Computed values

| compound | symmetry | theory | remark | ΔHf [eV atom⁻¹] |
|---|---|---|---|---|
| Zr2CrTi2Mn | Cmcm, no. 63 | r²SCAN | doubtful: it includes the strain energy of another functional's geometry | 0.10 |
| MgHgS2 | Pna21, no. 33 | r²SCAN | - | -0.94 |